- third intermediate in the aqueous cleavage of the Si-O bond of Si(OSiH3)3-OH (a cluster model of SiO2) by water (helped by NH3), 3 further explicit waters, etchant at 1 mol/L, associative path; at this point: adduct: B3LYP-D4/C-PCM (remark: a structure keeps a stray imaginary mode) Si–O distance to the leaving group 1.856 angstrom